First-principles data

* LaPd3Pt2 (P6/mmm): r2SCAN meta-GGA lanthanum electric field gradient (V_zz) 15.1 ×10²¹ V/m², La quadrupolar asymmetry parameter η_Q 0.00, modulus of the lanthanum nuclear quadrupole coupling e²Qq/h 75.4 MHz, highest pure quadrupole resonance frequency of lanthanum 16.2 MHz, palladium electric field gradient (V_zz) -5.18 ×10²¹ V/m², Pd quadrupolar asymmetry parameter η_Q 0.69